formula	symmetry	system	method	result
Co4Pd	R-3m, no. 166	-	r2SCAN meta-GGA	volume 11.8 Å^3/atom
FeCoNi5Pt	Immm, no. 71	-	DFT (PBEsol)	ΔE_f -0.05 eV/atom
Ta16Ru2C9	C2/m, no. 12	two dopants in close proximity	r2SCAN meta-GGA	d_min(Ru–Ru) 3.100 Å
RhNiCuGa	F-43m, no. 216	-	HSE06 hybrid DFT	computed energy gap 0.00 eV